With GGA-PBE, we obtain for a neutral C vacancy in SnCSi6 (space group P-42m) (32-atom cell) a calculated energy separation between the highest filled and lowest empty states of 0.000 eV.
With HSE, we obtain for As substituting for Te (AsTe) (next to 4 Cd) in MgCd2Te3 (space group P3m1, #156) (1 out of 12) a calculated energy separation between the highest filled and lowest empty states of 0.000 eV.
With r²SCAN, we obtain for the neutral P vacancy (VP) (site 4 of 4) in InAl2P3 (space group Pmm2, #25) (supercell of 24 atoms) a calculated energy separation between the highest filled and lowest empty states of 0.000 eV.
Calculations on Ni substituting for Zn (NiZn) (site 2 of 2) in Mg2Zn3O5 (space group Imm2, #44) (1 out of 9) with HSE yield a calculated energy separation between the highest filled and lowest empty states of 2.674 eV, a total magnetization of the cell of 2 μ_B and a maximum spin magnetic moment on a single atom of 1.732 μ_B.